Calculated properties

the Ir2Si-terminated MnP-type IrSi(101) / 7 atomic planes of Ta-terminated rock-salt TaN(111) / Ir2Si-terminated MnP-type IrSi(101) junction, listed from the bottom up, matched at 4:12:4 surface cells, strained by up to 3.1%, each crystal's close-packed rows turned from the last one's by 13° then 13°, the two leads aligned; r²SCAN (remark: an idealized interface; a layer is distorted or partly rebuilt; a lower structure may exist); interface distance d_int between TaN and the top IrSi 2.16 angstrom; smallest nitrogen-silicon distance between the TaN and the upper IrSi 3.46 angstrom; smallest nitrogen-iridium distance between the TaN and the upper IrSi 3.33 angstrom; smallest tantalum-silicon distance between the TaN and the upper IrSi 2.71 angstrom; smallest tantalum-iridium distance between the TaN and the upper IrSi 2.60 angstrom
L10 TiAl(101) / 7 atomic planes of Ta-terminated rock-salt TaN(111) / L10 TiAl(101) junction, films in order from the bottom, supercell of 8/13/8 surface cells, strained ≤ 1.2% to match, close-packed rows of each film at 14° then 14° to those of the film below, no misorientation between the two leads; r²SCAN (remark: an idealized interface; a lower electronic state may exist); interlayer separation d (lower TiAl/TaN) 2.38 angstrom; minimum Al–N separation across the lower TiAl/TaN interface 3.63 angstrom; minimum Al–Ta separation across the lower TiAl/TaN interface 2.62 angstrom; minimum Ti–N separation across the lower TiAl/TaN interface 3.62 angstrom; minimum Ti–Ta separation across the lower TiAl/TaN interface 2.65 angstrom
B20 CoSi(001) / 7 atomic planes of Ta-terminated rock-salt TaN(111) / B20 CoSi(001) junction, layers named in order from the bottom, domain matching 5:12:5 in surface cells, strain within 2.7%, close-packed rows offset in azimuth by 7° then 7° relative to the preceding layer; r²SCAN (remark: an idealized interface); interface distance d_int between TaN and the top CoSi 2.38 angstrom; smallest nitrogen-silicon distance between the TaN and the upper CoSi 3.35 angstrom; smallest nitrogen-cobalt distance between the TaN and the upper CoSi 3.33 angstrom; smallest tantalum-silicon distance between the TaN and the upper CoSi 2.41 angstrom; smallest tantalum-cobalt distance between the TaN and the upper CoSi 2.37 angstrom
the hcp Ru(0001) / Hf-terminated CuAl2-type Hf2Si(110) junction, listed from the bottom up, matched at 4:1 surface cells, strained by up to 2.3%, each crystal's close-packed rows turned from the last one's by 27°; r²SCAN (remark: an idealized interface); interlayer spacing between the lower Ru and the upper Hf2Si 0.40 angstrom; minimum Ru–Si distance across the lower Ru/upper Hf2Si interface 2.38 angstrom; minimum Ru–Hf distance across the lower Ru/upper Hf2Si interface 2.81 angstrom
the Al-terminated θ-CuAl2(110) / 7 atomic planes of Ta-terminated rock-salt TaN(111) / Al-terminated θ-CuAl2(110) junction, listed from the bottom up, matched at 3:7:3 surface cells, strained by up to 2.1%, each crystal's close-packed rows turned from the last one's by 17° then 17°; r²SCAN (remark: an idealized interface; a lower structure may exist); interface distance d_int between TaN and the top CuAl2 2.27 angstrom; smallest nitrogen-aluminum distance between the TaN and the upper CuAl2 3.50 angstrom; smallest nitrogen-copper distance between the TaN and the upper CuAl2 3.30 angstrom; smallest tantalum-aluminum distance between the TaN and the upper CuAl2 2.78 angstrom; smallest tantalum-copper distance between the TaN and the upper CuAl2 2.55 angstrom
(110) BCC Ta/(111) FCC Rh stack, lower crystal first, 9:11 ratio of surface cells, max. strain 0.3%, 5° between close-packed directions of adjacent crystals; r²SCAN (remark: an idealized interface); plane-to-plane distance from the top layer of the lower tantalum to the bottom layer of the upper rhodium 2.21 angstrom; smallest nearest-neighbour Ta–Rh separation between the lower tantalum and upper rhodium crystals 2.58 angstrom
the hcp Ru(0001) / 4 atomic planes of fcc Rh(111) / hcp Ru(0001) junction, listed from the bottom up, strained by up to 0.4%, close-packed rows parallel; r²SCAN (remark: an idealized interface); interlayer distance between the lower Ru and Rh 2.16 angstrom; d_min(Ru–Rh) between the lower Ru and the Rh 2.66 angstrom
hcp-Ru(0001)/rocksalt-TiN(001) (6 atomic layers)/hcp-Ru(0001) junction, layers named in order from the bottom, domain matching 16:11:16 in surface cells, strain within 2.1%, close-packed rows offset in azimuth by 4° then 4° relative to the preceding layer; r²SCAN (remark: an idealized interface; a lower structure may exist); interface spacing between the bottom Ru and TiN 2.24 angstrom; d_min(Ru-N) between the bottom Ru and the TiN 2.16 angstrom; d_min(Ru-Ti) between the bottom Ru and the TiN 2.42 angstrom
hcp Ti(0001)–bcc W(110) contact, ordered bottom → top, 14:15 lateral supercell, strained ≤1%, close-packed directions in parallel; r²SCAN (remark: an idealized interface); plane-to-plane distance from the top layer of the lower titanium to the bottom layer of the upper tungsten 2.26 angstrom; smallest nearest-neighbour Ti–W separation between the lower titanium and upper tungsten crystals 2.70 angstrom
fcc Cu(111) / AlNi-terminated Cmmm Ni5Al3(001) junction, ordered bottom → top, 14:3 lateral supercell, strained ≤2.5%, close-packed directions in parallel; r²SCAN (remark: an idealized interface); interlayer spacing between the lower Cu and the upper Ni5Al3 1.92 angstrom; minimum Cu–Al distance across the lower Cu/upper Ni5Al3 interface 2.45 angstrom; minimum Cu–Ni distance across the lower Cu/upper Ni5Al3 interface 2.39 angstrom
fcc Rh(111) / one sheet of graphene / fcc Rh(111) junction, listed from the bottom up, matched at 13:16:13 surface cells, strained by up to 0.8%, each crystal's close-packed rows turned from the last one's by 14° then 14°, the two leads aligned, taking the sheet's zigzag rows; r2SCAN+rVV10 (remark: an idealized interface; a layer is distorted or partly rebuilt); interlayer spacing (between the graphene and the upper Rh) 2.45 Å; shortest C-Rh distance (between the graphene and the upper Rh) 2.08 Å
the fcc Cu(111) / CsCl-type OsAl(110) junction, listed from the bottom up, matched at 12:5 surface cells, strained by up to 1.7%, each crystal's close-packed rows turned from the last one's by 5°; r²SCAN (remark: an idealized interface); interlayer spacing between the lower Cu and the upper OsAl 2.19 angstrom; minimum Cu–Al distance across the lower Cu/upper OsAl interface 2.53 angstrom; minimum Cu–Os distance across the lower Cu/upper OsAl interface 2.55 angstrom
fcc Cu(111) / D022 Al3Ta(112) junction, lower crystal first, 15:3 ratio of surface cells, max. strain 2.4%, 11° between close-packed directions of adjacent crystals; r²SCAN (remark: an idealized interface); interlayer spacing between the lower Cu and the upper Al3Ta 2.19 angstrom; minimum Cu–Al distance across the lower Cu/upper Al3Ta interface 2.37 angstrom; minimum Cu–Ta distance across the lower Cu/upper Al3Ta interface 2.50 angstrom
two MnP-type NiSi(010) crystals separated by 7 atomic planes of rock-salt TiN(111) with Ti termination, layers named in order from the bottom, domain matching 4:15:4 in surface cells, strain within 3.7%, close-packed rows offset in azimuth by 5° then 5° relative to the preceding layer; r²SCAN (remark: an idealized interface); interlayer separation d (lower NiSi/TiN) 2.16 angstrom; minimum Si–N separation across the lower NiSi/TiN interface 3.26 angstrom; minimum Si–Ti separation across the lower NiSi/TiN interface 2.50 angstrom; minimum Ni–N separation across the lower NiSi/TiN interface 3.16 angstrom; minimum Ni–Ti separation across the lower NiSi/TiN interface 2.49 angstrom
the Si-terminated fluorite CoSi2(111) / 4 atomic planes of hcp Ru(0001) / Si-terminated fluorite CoSi2(111) junction, listed from the bottom up, matched at 7:13:7 surface cells, strained by up to 1.3%, each crystal's close-packed rows turned from the last one's by 5° then 5°, the two leads aligned; r²SCAN (remark: an idealized interface); interlayer spacing (between the lower CoSi2 and the Ru) 1.89 Å; shortest Si–Ru bond length across the CoSi2(bottom)/Ru interface 2.28 angstrom; shortest Co–Ru bond length across the CoSi2(bottom)/Ru interface 2.68 angstrom
junction with 2 atomic layers of bcc Ta(110) sandwiched between two bcc W(110) electrodes, listed bottom to top, strain ≤ 2.7%, close-packed rows parallel; r²SCAN (remark: an idealized interface); interlayer separation d (Ta/upper W) 2.28 angstrom; shortest interatomic distance between the Ta layer and the W above it 2.79 angstrom
two CsCl-type RhAl(110) crystals separated by 7 atomic planes of rock-salt TiN(111) with Ti termination, layers named in order from the bottom, domain matching 6:10:6 in surface cells, strain within 1.7%, close-packed rows offset in azimuth by 19° then 19° relative to the preceding layer; r²SCAN (remark: an idealized interface); interface distance d_int between TiN and the top RhAl 2.37 angstrom; smallest nitrogen-aluminum distance between the TiN and the upper RhAl 3.56 angstrom; smallest nitrogen-rhodium distance between the TiN and the upper RhAl 3.54 angstrom; smallest titanium-aluminum distance between the TiN and the upper RhAl 2.65 angstrom; smallest titanium-rhodium distance between the TiN and the upper RhAl 2.46 angstrom
fcc Rh(111) / 4 atomic planes of Mo2N (fcc metal with ordered N in half of its octahedral holes)(001) / fcc Rh(111) junction, bottom-up layer order, 15:5:15 surface meshes in the common cell, largest strain 2.5%, in-plane misorientation of close-packed rows 4° between layers 1 and 2 and 4° between layers 2 and 3, twinned electrodes; r²SCAN (remark: an idealized interface); interface spacing between the bottom Rh and Mo2N 2.29 angstrom; d_min(Rh-N) between the bottom Rh and the Mo2N 2.18 angstrom; d_min(Rh-Mo) between the bottom Rh and the Mo2N 2.43 angstrom
fcc Cu(111) / 4 atomic planes of W2N (fcc metal with ordered N in half of its octahedral holes)(001) / fcc Cu(111) junction, bottom-up layer order, 10:3:10 surface meshes in the common cell, largest strain 1.4%, in-plane misorientation of close-packed rows 14° between layers 1 and 2 and 14° between layers 2 and 3, twinned electrodes; r²SCAN (remark: an idealized interface); interlayer spacing between the W2N and the upper Cu 2.32 angstrom; nearest-neighbor N-Cu distance (shortest) across the upper W2N/Cu interface 2.55 angstrom; nearest-neighbor W-Cu distance (shortest) across the upper W2N/Cu interface 2.61 angstrom
hcp Ru(0001) / 4 atomic planes of CsCl-type NiAl(110) / hcp Ru(0001) junction, lowest layer listed first, matched at 13:7:13 surface cells, strain within 1.5%, close-packed rows parallel; r²SCAN (remark: an idealized interface); interface spacing between the bottom Ru and NiAl 2.19 angstrom; d_min(Ru-Al) between the bottom Ru and the NiAl 2.53 angstrom; d_min(Ru-Ni) between the bottom Ru and the NiAl 2.56 angstrom
FeB-type TiSi(010) / 4 atomic planes of hcp Ru(0001) / FeB-type TiSi(010) junction, layers named in order from the bottom, domain matching 3:15:3 in surface cells, strain within 2.1%, close-packed rows offset in azimuth by 8° then 8° relative to the preceding layer; r²SCAN (remark: an idealized interface; a lower structure may exist); interlayer spacing (between the Ru and the upper TiSi) 2.08 Å; minimum Ru–Si separation between Ru and the overlying TiSi 2.32 angstrom; minimum Ru–Ti separation between Ru and the overlying TiSi 2.33 angstrom
C11b MoSi2(110) / 4 atomic planes of bcc Mo(110) / C11b MoSi2(110) junction, layers named in order from the bottom, domain matching 4:10:4 in surface cells, strain within 0.9%, close-packed rows offset in azimuth by 4° then 4° relative to the preceding layer; r²SCAN (remark: an idealized interface); interlayer spacing (between the lower MoSi2 and the Mo) 2.31 Å; shortest Si–Mo bond length across the MoSi2(bottom)/Mo interface 2.59 angstrom; shortest Mo-Mo distance (between the lower MoSi2 and the Mo) 2.73 Å
C54 TiSi2(001) / 7 atomic planes of Ti-terminated rock-salt TiN(111) / C54 TiSi2(001) junction, bottom to top, 3:7:3 surface-cell matching, strain up to 3%, close-packed rows rotated by 18° then 18° from one crystal to the next, a < b < c; r²SCAN (remark: an idealized interface); interlayer separation d (lower TiSi2/TiN) 2.27 angstrom; minimum Si–N separation across the lower TiSi2/TiN interface 3.31 angstrom; minimum Si–Ti separation across the lower TiSi2/TiN interface 2.47 angstrom; minimum Ti–N separation across the lower TiSi2/TiN interface 3.61 angstrom; shortest Ti-Ti distance (between the lower TiSi2 and the TiN) 2.67 Å
interface between bcc Mo(110) and B20-type PdAl(001), lower crystal first, 20:6 ratio of surface cells, max. strain 0.9%, 5° between close-packed directions of adjacent crystals; r²SCAN (remark: an idealized interface); interlayer spacing between the lower Mo and the upper PdAl 2.56 angstrom; minimum Mo–Al distance across the lower Mo/upper PdAl interface 2.54 angstrom; minimum Mo–Pd distance across the lower Mo/upper PdAl interface 2.57 angstrom
the CsCl-type RuAl(110) / Si-terminated fluorite NiSi2(111) junction, listed from the bottom up, strained by up to 1.4%, each crystal's close-packed rows turned from the last one's by 9°; r²SCAN (remark: an idealized interface); interlayer spacing (between the lower RuAl and the upper NiSi2) 1.98 Å; minimum distance between Al in the bottom RuAl layer and Si in the top NiSi2 layer 2.43 angstrom; minimum distance between Al in the bottom RuAl layer and Ni in the top NiSi2 layer 2.44 angstrom; minimum distance between Ru in the bottom RuAl layer and Si in the top NiSi2 layer 2.27 angstrom; minimum distance between Ru in the bottom RuAl layer and Ni in the top NiSi2 layer 2.77 angstrom
the fcc Ir(111) / 4 atomic planes of CsCl-type NiAl(110) / fcc Ir(111) junction, listed from the bottom up, matched at 13:7:13 surface cells, strained by up to 1.8%, close-packed rows parallel, the two leads twinned; r²SCAN (remark: an idealized interface); interface spacing between the bottom Ir and NiAl 2.16 angstrom; d_min(Ir-Al) between the bottom Ir and the NiAl 2.49 angstrom; d_min(Ir-Ni) between the bottom Ir and the NiAl 2.55 angstrom
Ta-terminated rock-salt TaN(111) / MnP-type NiSi(010) junction, lower crystal first, 10:3 ratio of surface cells, max. strain 1.7%, 7° between close-packed directions of adjacent crystals; r²SCAN (remark: an idealized interface; a lower structure may exist); interlayer spacing (between the lower TaN and the upper NiSi) 2.10 Å; minimum distance between N in the bottom TaN layer and Si in the top NiSi layer 3.44 angstrom; minimum distance between N in the bottom TaN layer and Ni in the top NiSi layer 3.32 angstrom; minimum distance between Ta in the bottom TaN layer and Si in the top NiSi layer 2.56 angstrom; minimum distance between Ta in the bottom TaN layer and Ni in the top NiSi layer 2.52 angstrom
the N-terminated rock-salt TaN(111) / fcc Cu(111) junction, listed from the bottom up, matched at 9:13 surface cells, strained by up to 1.2%, each crystal's close-packed rows turned from the last one's by 14°; r²SCAN (remark: an idealized interface); interlayer spacing (between the lower TaN and the upper Cu) 1.87 Å; shortest N-Cu nearest-neighbor distance across the Cu-on-TaN interface 1.94 angstrom; shortest Ta-Cu nearest-neighbor distance across the Cu-on-TaN interface 2.94 angstrom
fcc Cu(111) / 4 atomic planes of hcp Ti(0001) / hcp Ru(0001) junction, layers named in order from the bottom, domain matching 19:13:16 in surface cells, strain within 2.4%, close-packed rows offset in azimuth by 10° then 14° relative to the preceding layer; r²SCAN (remark: an idealized interface); interlayer separation d (Ti/upper Ru) 2.13 angstrom; shortest interatomic distance between the Ti layer and the Ru above it 2.31 angstrom
Mo-terminated A15 Mo3Al(001) / 7 atomic planes of N-terminated rock-salt TiN(111) / Mo-terminated A15 Mo3Al(001) junction, lowest layer listed first, matched at 3:10:3 surface cells, strain within 3.1%, close-packed rows parallel; r²SCAN (remark: an idealized interface; a lower structure may exist); interface distance d_int between TiN and the top Mo3Al 1.30 angstrom; smallest nitrogen-aluminum distance between the TiN and the upper Mo3Al 1.89 angstrom; smallest nitrogen-molybdenum distance between the TiN and the upper Mo3Al 2.00 angstrom; smallest titanium-aluminum distance between the TiN and the upper Mo3Al 2.76 angstrom; smallest titanium-molybdenum distance between the TiN and the upper Mo3Al 2.81 angstrom
the fcc Cu(111) / 2 atomic planes of hcp Ru(0001) / fcc Cu(111) junction, listed from the bottom up, matched at 13:12:13 surface cells, strained by up to 1.8%, each crystal's close-packed rows turned from the last one's by 16° then 16°, the two leads aligned; r²SCAN (remark: an idealized interface); interlayer separation d (Ru/upper Cu) 2.29 angstrom; shortest interatomic distance between the Ru layer and the Cu above it 2.47 angstrom
bcc-Mo(110)/B1-ZrN(001)/bcc-Mo(110) trilayer with 4 atomic layers of ZrN, layers named in order from the bottom, domain matching 6:4:6 in surface cells, strain within 2%, close-packed rows offset in azimuth by 11° then 11° relative to the preceding layer; r²SCAN (remark: an idealized interface); interlayer spacing between the ZrN and the upper Mo 2.50 angstrom; nearest-neighbor N-Mo distance (shortest) across the upper ZrN/Mo interface 2.22 angstrom; nearest-neighbor Zr-Mo distance (shortest) across the upper ZrN/Mo interface 2.66 angstrom